bare β-Si3N4(0001), surface Si atom (bonded to 3 N, and to F of the adsorbate; 0.2 Å below the adsorbate-free surface's top heavy atom; one of 2 alike) beside reacted XeF2 (split into Xe (on Si) and 2 × F (on Si)), coverage 0.67 per nm² / r2SCAN on r2SCAN+rVV10 geometries (remark: the surface is metastable, as it has a lower form; other products may be lower) / ground-state QTAIM charge of Si 3.12 e / Bader charge on core-ionised Si, counting the hole's positive charge 3.15 e
(111) face of silicon whose topmost atoms each carry a single hydrogen atom, surface Si atom (bonded to 3 Si, and to Si of the adsorbate; level with the adsorbate-free surface's top heavy atom) beside reacted SiH2 (turned into SiH3 (with H from the slab, on Si)), surface coverage 0.87 nm⁻² / r2SCAN on r2SCAN+rVV10 geometries (remark: other products may be lower) / ground-state QTAIM charge of Si -0.11 e / Bader charge on core-ionised Si, counting the hole's positive charge -1.58 e